First-principles data

At the hybrid DFT (HSE06) level, the (1 0 0) surface of AgLaOSe [P4/nmm] (6.1 Å thick) shows a surface energy of 0.86 J m-2.

At the optB88-vdW level, Br replacing Cl (3-fold site) in W₂K₄OCl₁₀ [Fmmm] (substituted fraction x = 1/20) shows a DOS within ~0.4 eV of E_F of 0.618 states/eV per atom.

According to DFT (r2SCAN), a neutral O vacancy (site 1 of 3) in Nb₄Ba₅LiO₁₅ [R-3m] (25-atom simulation cell, with respect to the elemental phases) has an E_form of 6.79 eV.

At the vdW-DF2 level, SrMg11Ni [P-1] shows a DOS within ~0.4 eV of E_F of 0.529 states/eV per atom.